Calculated properties

HSE06 gives Sc2PdAl3 in R-3m a computed energy gap of 0.00 eV.
PBEsol predicts that scheelite-type HfO$_4$Si in I4$_1$/a (-1.2% biaxial strain in the (110) plane) has a computed energy gap of 4.87 eV. When unstrained HfO4Si (amorphous) is measured, the band gap is 6.0 eV.
HSE06 predicts that PdPt$_2$Sb$_2$ (palladium platinum antimonide) in R$\bar{3}$m (-2% uniaxial strain along [1-100]) has a computed energy gap of 0.00 eV.
r2SCAN gives W$_2$N (tungsten nitride) in P6$_3$/mmc a computed energy gap of 0.00 eV.
HSE06 gives AsN$_3$Si$_2$ in P2$_1$ a computed energy gap of 3.00 eV.
PBEsol predicts that Hf2Nb2CN2 in Imm2 has a computed energy gap of 0.00 eV.
HSE06 predicts that GeN$_8$Sc$_6$Zn in P$\bar{4}$2m has a computed energy gap of 2.96 eV.
BEEF-vdW predicts that MgHfCuIn in Imm2 has a computed energy gap of 0.00 eV.
HSE06 gives Al2AsBi in C222 a computed energy gap of 1.18 eV.
DD-PBE0 predicts that MgHfN$_2$ (magnesium hafnium nitride) in R$\bar{3}$m (-0.5% uniaxial strain along [0001]) has a computed energy gap of 2.09 eV.
HSE12 predicts that η-Ti3N2 in R-3m (at 20 GPa) has a computed energy gap of 0.00 eV.
HSE06 gives Mg$_6$STe$_5$ in Pm a computed energy gap of 2.85 eV.
DSH predicts that Rb$_2$PdAs$_2$ (rubidium palladium arsenide) in Cmcm (remark: doubtful: the k-points may have missed a band edge, or a crossing of bands) has a computed energy gap of 1.97 eV.
r2SCAN gives intermetallic TiCoCu in Cmcm a computed energy gap of 0.00 eV.
HSE06 predicts that AlCuSeTe in I2$_1$2$_1$2$_1$ has a computed energy gap of 1.88 eV.
RS-DDH gives AuAlS$_2$ (gold aluminum sulfide) in I$\bar{4}$2d a computed energy gap of 1.93 eV.